compound & space group & system & functional & formation energy [eV] \\
\hline
PbSnSSe & Cm & neutral Se vacancy (site 2 of 2), 36-atom cell, from the pure elements & PET-OMAD-S (machine-learned potential) & 2.0 \\